First-principles data

Task: estimate the r2SCAN result for InAuBa₂O₄ (No. 123) (remark: doubtful: two programs disagree under PBEsol).
Answer: harmonic mean of the directional hole effective masses 0.859 m₀